With r2SCAN+U+rVV10, we obtain for Co(H2PO2)Cl·H2O in #61 a shear modulus of 11 GPa and a Young's modulus of 28 GPa. Calculations on CaLa3Co4Al8 in Cmcm with r²SCAN yield a calculated band gap of 0.00 eV. Calculations on LiSrCo25Ni15Al4B12 in #160 with r²SCAN yield a largest atomic moment of 1.58 μB, a magnetisation of 0.77 T, a size of the spin polarisation at Fermi level of 40 % and a lead of parallel spins over the best other order of 12 meV per magnetic atom. Calculations on Mg13Cd4Al12 in #217 with PBEsol yield a bulk modulus of 54 GPa. With r2SCAN+rVV10, we obtain for Ba2LaYSnOS2 in #129 a density of 5.14 g/cm³, a cohesive energy of 5.49 eV/atom and a states at Fermi level of 0.096 per eV per atom. With HSE06, we obtain for In4SnSe3S in #205 a calculated least direct gap of 1.81 eV. With r²SCAN, we obtain for CoB (cobalt monoboride) in #63 a bulk modulus of 301 GPa. Calculations on the YbNiIn2 (135) surface in #63 with r²SCAN (remark: on (135), next to Ni and Yb) yield an energy of CH4's fragments side by side in r2SCAN of -0.13 eV. With HSE06, we obtain for BiAlO3 in #54 a magnetic moment of 0.00 μB per atom. With the study of a defect in DD-RSH-CAM (with r2SCAN's lattice and size correction), we obtain for a vacancy on the S sublattice in MgBeS2 in #122 a defect's acceptor level by DD-RSH-CAM, above the valence-band top of 4.93 eV, a defect's deepest level by DD-RSH-CAM, from the nearer band edge of 2.24 eV and an anion vacancy's donor level below the conduction-band bottom, by DD-RSH-CAM of 1.97 eV. Calculations on Ba5HgTa24O66 in #150 with r²SCAN yield a magnetic moment of 0.00 μB per atom. With PBEsol, we obtain for WPt2 in #71 a bulk modulus of 325 GPa. With r²SCAN, we obtain for ZnInF3 in #221 a calculated band gap of 2.98 eV. With r²SCAN, we obtain for 2H delafossite AuAlO2 a formation energy of -2.08 eV per atom. Calculations on FeGa5 in #140 with r²SCAN yield a largest atomic moment of 1.78 μB, a magnetisation of 0.20 T, a size of the spin polarisation at Fermi level of 36 % and a lead of parallel spins over the best other order of 28 meV per magnetic atom. Calculations on the CsSnP3 (0001) surface in #166 with r2SCAN+rVV10 yield a semilocal ionisation energy of 2.04 eV and a semilocal electron affinity of 0.57 eV. Calculations on LiB38N38 in P-3 with r2SCAN+rVV10 yield a density of 2.34 g/cm³, an energy above competing phases of 19 meV/atom and a cohesive energy of 6.87 eV/atom. With PBEsol, we obtain for Y6Zr21C26 in #225 a shear modulus of 140 GPa and a Young's modulus of 342 GPa. Calculations on Cu2Mg7O9 in #139 with HSE06 yield a calculated band gap of 3.15 eV. Calculations on BiSb2Te4 in #166 with r2SCAN+rVV10 yield a density of 6.95 g/cm³, an energy above competing phases of 78 meV/atom, a cohesive energy of 2.67 eV/atom and a states at Fermi level of 0.49 per eV per atom. With BEEF-vdW, on RPBE's structures, we obtain for the ordered TiGe1.5Si0.5 (001) surface in #51 an adsorption energy of H by BEEF-vdW of 0.15 eV, an adsorption energy of N by BEEF-vdW of 0.05 eV and an adsorption energy of H less that of N by BEEF-vdW of 0.10 eV. With r²SCAN, we obtain for LiLaNi in #189 a density of 5.51 g/cm³, an energy above competing phases of 80 meV/atom, a cohesive energy of 3.48 eV/atom and a states at Fermi level of 0.56 per eV per atom. Calculations on Co2RhPt2 in #139 with r²SCAN yield a magnetic moment of 1.19 μB per atom. With r2SCAN+U, we obtain for Li2Ni2(SO4)3 in Cc a largest atomic moment of 1.73 μB, a magnetisation of 0.00 T and a lead of parallel spins over the best other order of -4.7 meV per magnetic atom. Calculations on Ca23PtSb8(BO3)8 in #143 with r2SCANh yield a formation energy of -2.55 eV per atom. With r²SCAN, we obtain for Ti7Pd11In2 in P4/mmm a density of 9.03 g/cm³, an energy above competing phases of 29 meV/atom, a cohesive energy of 4.72 eV/atom and a states at Fermi level of 0.54 per eV per atom. With HSE06, we obtain for Al2SeO6 in #136 a calculated band gap of 3.77 eV. Calculations on Cs2Cu2SnSe2S2 in #15 with r2SCAN+rVV10 yield a shear modulus of 7 GPa and a Young's modulus of 19 GPa. With r2SCAN+rVV10, we obtain for the 1T-moly disulfide (20-21) surface (remark: perhaps lowered by a distortion) a surface energy of 0.38 J/m². With r²SCAN, we obtain for Ni2ZnGe3 in #20 a calculated band gap of 0.00 eV. With HSE06, we obtain for BaBiO2(IO3) in #36 a magnetic moment of 0.00 μB per atom. Calculations on ordered InAs0.75P0.25 in #215 with r²SCAN yield a density of 5.36 g/cm³, an energy above competing phases of 4 meV/atom and a cohesive energy of 3.08 eV/atom.